First-principles data

YbSiF7 (P21)
functional: r2SCAN
energy offset to the valence-band maximum of the other spin channel: 0.90 eV

monoclinic Be$_2$CdF$_8$K (C2/m)
functional: r2SCAN
energy offset to the valence-band maximum of the other spin channel: 0.01 eV

tetragonal Br$_4$GdLi (I4$_1$/a)
functional: r²SCAN+rVV10
energy offset to the valence-band maximum of the other spin channel: 0.00 eV

RbMoF6 (Immm, No. 71)
functional: r²SCAN+U
energy offset to the valence-band maximum of the other spin channel: 2.99 eV

orthorhombic F$_6$FePa (Immm)
functional: r²SCAN+U
energy offset to the valence-band maximum of the other spin channel: 1.35 eV

monoclinic Be$_2$CdF$_8$Rb (C2/m)
functional: r2SCAN
energy offset to the valence-band maximum of the other spin channel: 0.01 eV